Compound & System & Method & Remark & Mean ICOHP of the intact Si–Ni back bonds before modification, for surface Si bonded to 1 N of the added atoms [eV] & Average Si-Ni back-bond ICOHP after surface modification (unbroken bonds, surface Si with 1 added N) [eV] \\
\hline
initially bare NiSi(010), in the setting Pnma, whose b is the shortest axis, after adsorbing 0.9 N per nm² & 1.13 nm² cell & r2SCAN+rVV10 & a rebuilt layer, which a real surface needn't reach; from a provisional projection; the starting surface has a lower form & -1.83 & -1.81 \\